Computed values

Q: What does r²SCAN give for Ca2 Si1 (Fm-3m)?
A: The net moment is 0.0 μB per atom.

Task: estimate the PBEsol result for C6 Ca1 Y2 (I4/mmm) (wavelength: 532, thickness: 10).
Answer: least plasma energy over polarisations 4.17 eV, width of the clear window above the lowest plasmon 0.81 eV, reflectance at 532 nm 49 %, plasmonic quality −ε1/ε2 at 532 nm 1.32, lightness L* 81 and redness a* 9

Task: estimate the r²SCAN result for Ra (Fm-3m).
Answer: calculated band gap 0.0 eV

Task: estimate the r²SCAN result for As1 I1 Mg2 (P6_3mc).
Answer: calculated least direct gap 2.77 eV

Q: What does r²SCAN+rVV10 give for Cl4 K2 Sr1 (I-42d)?
A: The static permittivity is 8.

Task: estimate the r²SCAN result for Ca1 F6 Zr1 (P-1).
Answer: energy of formation -4.1 eV per atom

Q: What does r²SCAN give for B2 La1 N2 Y1 (Amm2)?
A: The energy of formation is -1.3 eV per atom.

Q: What does HSE06+D3 give for C1 I1 Mg1 Y1 (P-3m1)?
A: The energy of formation is -0.7 eV per atom.

Q: What does r²SCAN give for Ni3AuN (Pm-3m)?
A: The volume is 11 Å³ per atom.

Task: estimate the perturbation theory for the dielectric response (r²SCAN) result for Al1 Sb1 Se2 Zn2 (P3m1).
Answer: electronic permittivity behind the polarons 7.71

Q: What does r²SCAN give for UTiV2O10 (C2/c) (remark: without LO-TO splitting)?
A: The top optical phonon is 1013 cm⁻¹.

Q: What does r²SCAN give for Br6 Cu1 Sc1 Tl2 (Fm-3m)?
A: The mean electron mass is 2.83 electron masses.

Q: What does r²SCAN+rVV10 give for Bi1 Te3 Tl3 (R3c)?
A: The density is 8.44 g/cm³, the energy above competing phases is 21 meV/atom and the cohesive energy is 2.78 eV/atom.

Q: What does PBE give for Y2RhAu (Fm-3m)?
A: The volume is 22 Å³ per atom.

Task: estimate the PBE, from the Fermi surface result for Nb6V7 (R-3m).
Answer: mean plasma frequency 2.62 eV

Task: estimate the anisotropic Eliashberg theory in r²SCAN result for Ba1 Pd1 Sn3 (I4mm).
Answer: superconducting temperature by anisotropic Eliashberg theory in r2SCAN 0.0 K